Calculated properties

Task: estimate the the study of adsorption in HSE06 (starting from r²SCAN's structures) result for the (01-12) facet of Ba3W2O9 (R-3c).
Answer: HSE06 adsorption energy of OH 2.16 eV

Task: estimate the r2SCAN result for LiSi3P3 (Pbam).
Answer: heat of formation -0.28 eV per atom

Task: estimate the PBEsol result for the (10-12) facet of Cu2ZrSn (P6_3/mmc).
Answer: E_surf 1.59 J/m²

Task: estimate the r2SCAN result for Ba2CrTaO6 (P63/mmc).
Answer: maximum local magnetic moment 2.29 μ_B, μ_0M_s 0.00 T and min(E_non-FM) − EFM -77 meV per magnetic atom

Task: estimate the r2SCAN result for TiNb4C4 (I4/m).
Answer: ρ_calc 7.03 g cm⁻³, E_hull (compound itself excluded from the hull) 18 meV atom⁻¹, cohesive energy (E_coh) 7.50 eV per atom and density of states at the Fermi level 0.42 per eV per atom

Q: What does r2SCAN give for the (100) surface of Cd4TeS3 (P-43m)?
A: The E_surf is 0.48 J/m².

Task: estimate the r²SCAN+U result for PrMoO4 (C2/c).
Answer: G 62 GPa and modulus of elasticity 162 GPa

Task: estimate the r2SCAN result for gamma-trititanium pentoxide.
Answer: magnetic moment 0.25 Bohr magnetons per atom